Compound, Case, Functional, Remark, Result
gas-phase reaction NbEt5 + NH3 → NbEt4(NH2) + C2H6, -, PBE0-D3(BJ), not checked against measurements, ΔH_rxn at 298 K -97.6 kJ/mol; entropy of reaction at 298 K and 1 bar 9 J/(mol K)
CCHCHCHC* dissociation into CHCHC* and CHC* on Ru(0001), -, harmonic transition-state theory on r²SCAN+rVV10//rev-vdW-DF2, the same calculation in rev-vdW-DF2 missed its lab check on barriers, "log10 of the forward rate coefficient in s⁻¹ at 200 °C -4.3; log10 of the forward rate coefficient in s⁻¹ at 300 °C -1.2; log10 of the forward rate coefficient in s⁻¹ at 400 °C 0.9; log10 of the reverse rate constant in s⁻¹ at 300 °C, per site at unit coverages 2.1"
O vacancy near the Al2O3/As-terminated In0.5Ga0.5As(001) interface, "1.8 Å into the amorphous Al2O3 from interface 1, the upper As-terminated (001) face of In0.5Ga0.5As against Al2O3, total charge +1, reaction: H in the O vacancy → the vacancy + H on a nearby anion", r2SCAN, "one path at one site in one model; an end point may not be fully relaxed; more than one step, with one saddle converged; the path dips below its end; only H's modes are counted; not checked against measurements", "vibrational zero-point term in the forward activation barrier for ¹H -0.117 eV; ZPE(TS) − ZPE(initial state), D isotope -0.083 eV; zero-point contribution to the barrier of the back reaction with hydrogen -0.154 eV; ΔZPE of the reverse barrier with deuterium -0.109 eV; zero-point vibrational energy (ZPVE) correction to the energy of reaction, with H 0.037 eV; zero-point energy correction to the reaction energy, with deuterium 0.026 eV"
"Al0.67Sc0.33N:Ga (16.7 cat%), layered hexagonal structure with the layers fixed flat", "clamped to the wurtzite phase's (0001) plane at -3% biaxial strain, one quasi-random Al24Sc16Ga8N48 cell", r2SCAN, not checked against measurements, unit-cell edge length a 3.174 angstrom; c-axis length 4.911 angstrom
InAs (F-43m) with Mg replacing 3.7% of the In atoms (6.6×10²⁰ cm⁻³), "periodic array of neutral dopants, at the undoped r2SCAN+rVV10 lattice", r2SCAN, not checked against measurements, average linear lattice strain if the cell were allowed to relax -0.105 %; fractional lattice constant change divided by dopant number density -1.60 Å3; calculated band gap change due to dopant-induced lattice strain alone 0.017 eV
α-cristobalite SiO2(101) with a single-silanol density of 4.9 nm⁻², "reaction O-SiHMe2* + H → O-SiHMe(CH2)* + H2 (hydrogen abstraction by a radical; following O-H* + SiH2Me2 → O-SiHMe2* + H2; the grafted Si is bonded to one O of the surface), 1.63 nm² cell", transition-state theory on rev-vdW-DF2//r²SCAN+rVV10, not checked against measurements, log10 of the reaction rate per free site (s⁻¹) from the gas phase at 1 Torr and 100 °C 4.5; log10 of the reaction rate per free site (s⁻¹) from the gas phase at 1 Torr and 200 °C 4.7; log10 of the reaction rate per free site (s⁻¹) from the gas phase at 1 Torr and 300 °C 4.8; log10 of the reaction rate per free site (s⁻¹) from the gas phase at 1 Torr and 400 °C 4.9
polar orthorhombic (Pca21) Hf0.5Zr0.5O2 with S on 3.12% of the anion sites, "stress-free, one quasi-random Hf16Zr16O62S2 cell, uniform polarization reversal with oxygen crossing the cation planes, through Pbcm", r2SCAN, not checked against measurements, "polarisation switching barrier 112.5 meV per formula unit; ΔE(reversed − initial), same dopant site occupancy 1.3 meV per formula unit; half of the polarisation reversal 2P_s along the c-axis 61.0 μC/cm²"
4-atom manganese nucleus on the clean monoclinic HfO2(-111) surface, lowest flat-lying form, r²SCAN+rVV10, -, "minimum Mn-Mn interatomic distance in the cluster 2.58 angstrom; shortest bond length to surface O 2.07 angstrom; overall charge state of the cluster from Bader charge analysis 1.07 e; cluster net spin magnetic moment from Hirshfeld analysis 8.3 Bohr magnetons; adhesion energy of the cluster to the support, without cluster relaxation energy (positive = attractive) 5.24 eV"
Si-O bond cleavage in Si(OH)3-OH by NH3 in aqueous solution, "3 further explicit waters, etchant at 1 mol/L, associative path", LC-ωPBE-D3(BJ)/SMD//B3LYP-D4, "this method missed its lab check; in ωB97M-V/SMD it lies below a neighboring minimum, so is no barrier from that side", free energy of the second transition state (2 hydrogen transfers) with respect to the isolated reactants at 25 °C 101.1 kJ/mol; Gibbs free energy of TS3 (Si-O bond cleavage and H transfer) relative to the separated reactants at 25 °C 107.8 kJ/mol
aqueous ligand substitution [GeF(OH)4]⁻ + HF → [GeF2(OH)3]⁻ + H2O, -, LC-ωPBE-D3(BJ)/SMD//B3LYP-D4 with no outer waters, "not checked against measurements, and ωB97M-V/SMD's mean absolute error on binding constants is 8.1 log units", logarithm of the equilibrium constant (log_10 K) at 25 °C 10.0
a-Si3N4 surface bearing 4.3 NH2 groups and 4.3 NH groups per nm², "Hf(NO3)4 adsorbed on a full inhibitor layer of acetic acid (bound by AcOH + NH2* → C2H3O2* + NH3; 4.3 per nm²), 1.16 nm² cell", transition-state theory on optB88-vdW//r²SCAN+rVV10, not checked against measurements; one patch of a glass that a learned potential made; the slab has a lower form; with estimated vibrations, Arrhenius parameter E_a of molecular desorption at 250 °C 1.33 eV; log10 of the molecular desorption rate constant in s⁻¹ at 150 °C 4.7; log10 of the molecular desorption rate constant in s⁻¹ at 250 °C 7.7; log10 of the molecular desorption rate constant in s⁻¹ at 350 °C 9.8
Zn2SiO4 glass, "reaction Si-O + HF → Si-F + H-O of one molecule with one Si-O bond, at one 1.64 Å bond picked for a low transition state, with the attacked Si bonded to 4 O, and the leaving O to 1 Si and 2 Zn at angles of 108° and 125° to the bond, with the molecule beside it, before it reacts", r²SCAN+rVV10, a learned potential made the glass; other bonds change too; the molecule is no longer intact at the start, Si(attacked)–O(leaving) distance 1.65 angstrom; distance from the molecule-derived F to the attacked Si site 3.21 angstrom; internuclear distance r from the transferred H to the F of the attacking molecule 1.25 angstrom; distance between the leaving O and the transferred H 1.10 angstrom